ZnY$_8$As$_3$Te$_4$ (R$\bar{3}$m, No. 166), Si on the As site, 1-in-6 replacement by BEEF-vdW -> substitution energy 1.46 eV
ordered In$_{0.875}$Ga$_{0.125}$P$_{0.5}$As$_{0.5}$ (Pmm2, No. 25), Se on the As site (next to 4 In), 1-in-8 replacement by MACE-MPA-0 (machine-learned potential) -> substitution energy -0.27 eV
Rh$_2$FeSe$_4$ (P$\bar{1}$, No. 2), Cr on the Fe site, 1-in-4 replacement by r²SCAN (remark: doubtful) -> substitution energy -0.86 eV
RhRuSr$_2$O$_6$ (R$\bar{3}$, No. 148), Na on the Sr site, 1-in-6 replacement by r²SCAN (remark: doubtful: it includes the strain energy of another functional's geometry) -> substitution energy 3.87 eV
tetragonal AlPt$_3$ (P4/mbm, No. 127), Y on the Pt site (site 2 of 3), 1-in-24 replacement by HSE06 -> substitution energy -1.55 eV
H$_4$CuBO$_4$Cl (P4/n, No. 85), Ge on the B site, 1-in-4 replacement by r²SCAN -> substitution energy 3.07 eV
In4AlN2As3 (Cm), Si substituting for In (next to 4 As), 1 in 12 by PET-OMAD-S (machine-learned potential) -> substitution energy -0.46 eV
Ga$_8$Ni$_3$Ca$_3$ (P$\bar{1}$, No. 2), Zn on the Ga site (7-fold site), 1-in-16 replacement by HSE06 -> substitution energy 0.39 eV
MoTaSiC$_3$ (P3m1, No. 156), B on the C site (next to 3 Mo and 1 Ta), 1-in-12 replacement by PET-OMat-S (machine-learned potential) -> substitution energy 0.65 eV
NiRh$_4$Si$_2$ (R$\bar{3}$m, No. 166), Ge on the Si site, 1-in-8 replacement by r²SCAN (remark: doubtful: it includes the strain energy of another functional's geometry) -> substitution energy 0.84 eV
BiRaO$_2$I (C2/c, No. 15), N on the O site, 1-in-12 replacement by PBEsol -> substitution energy 4.96 eV
Nb6CN2 (P312), As substituting for N (site 2 of 2), 1 in 6 by PBEsol -> substitution energy 4.88 eV
AuCaP (P6$_3$/mmc, No. 194), Sb on the P site, 1-in-8 replacement by r²SCAN-L -> substitution energy 0.53 eV
Co$_5$Fe (P$\bar{6}$2m, No. 189), Ru on the Fe site, 1-in-6 replacement by PET-OMat-S (machine-learned potential) -> substitution energy 0.41 eV
Cu$_4$PdYb (F$\bar{4}$3m, No. 216), Ni on the Cu site, 1-in-16 replacement by PBEsol -> substitution energy -0.04 eV
calcium orthostannate (Pbam, No. 55), As on the Sn site, 1-in-4 replacement by r²SCAN -> substitution energy 3.15 eV